## lone Co adatom on Ru(0001) with Co substituting for one in four surface-layer atoms
transition-state theory on RPBE with PBEsol's prefactor results
remark: not checked against measurements; the added element's arrangement is assumed
rate per path of hopping in the easiest direction (25 °C): 1.4e+07 s⁻¹
rate per path of hopping in the easiest direction (100 °C): 1.6e+08 s⁻¹
rate per path of hopping in the easiest direction (250 °C): 2.8e+09 s⁻¹

## single Ru adatom on the Cu(111) surface whose outermost layer is one-quarter Sb
transition-state theory on PBEsol with r²SCAN+rVV10's prefactor results
remark: not checked against measurements; the adatom is metastable, as it's lower once it enters or rearranges the surface; the added element's arrangement is assumed
rate per path of hopping in the easiest direction (25 °C): 480000 s⁻¹
rate per path of hopping in the easiest direction (100 °C): 1.1e+07 s⁻¹
rate per path of hopping in the easiest direction (250 °C): 3.7e+08 s⁻¹
rate per path of hopping in the easiest direction (400 °C): 2.6e+09 s⁻¹

## single V atom adsorbed on Rh(111)
transition-state theory on RPBE with PBEsol's prefactor results
remark: the same calculation in r2SCAN+rVV10 missed its lab check on barriers
rate per path of hopping in the easiest direction (25 °C): 1.9e+06 s⁻¹
rate per path of hopping in the easiest direction (100 °C): 3.4e+07 s⁻¹
rate per path of hopping in the easiest direction (250 °C): 9.5e+08 s⁻¹
rate per path of hopping in the easiest direction (400 °C): 6e+09 s⁻¹

## a single Ta adatom on Pt(111) under 3% of biaxial compression
transition-state theory on PBEsol with r²SCAN+rVV10's prefactor results
remark: not checked against measurements
rate per path of hopping in the easiest direction (25 °C): 9.8e+10 s⁻¹

## a single Zn adatom on Au(111)
transition-state theory on PBEsol with r²SCAN+rVV10's prefactor results
remark: the same calculation in r2SCAN+rVV10 missed its lab check on barriers
rate per path of hopping in the easiest direction (25 °C): 3.3e+10 s⁻¹
rate per path of hopping in the easiest direction (100 °C): 7.6e+10 s⁻¹

## a single Al adatom on monolayer 1T-PtSe2
transition-state theory on rev-vdW-DF2 with r²SCAN+rVV10's prefactor results
remark: the same calculation in r2SCAN+rVV10 missed its lab check on barriers
rate per path of hopping in the easiest direction (25 °C): 5.7e+07 s⁻¹
rate per path of hopping in the easiest direction (100 °C): 5.7e+08 s⁻¹
rate per path of hopping in the easiest direction (250 °C): 8e+09 s⁻¹
rate per path of hopping in the easiest direction (400 °C): 3.5e+10 s⁻¹

## single Ta atom adsorbed on Mo(211)
transition-state theory on RPBE with r²SCAN+rVV10's prefactor results
remark: the same calculation in r2SCAN+rVV10 missed its lab check on barriers
rate per path of hopping in the easiest direction (25 °C): 3300 s⁻¹
rate per path of hopping in the easiest direction (100 °C): 190000 s⁻¹
rate per path of hopping in the easiest direction (250 °C): 1.9e+07 s⁻¹
rate per path of hopping in the easiest direction (400 °C): 2.5e+08 s⁻¹

## single Fe atom adsorbed on Ti(0001)
transition-state theory on r²SCAN+rVV10 with PBEsol's prefactor results
remark: this method missed its lab check on barriers; functionals disagree on its spin
rate per path of hopping in the easiest direction (25 °C): 6.5e+10 s⁻¹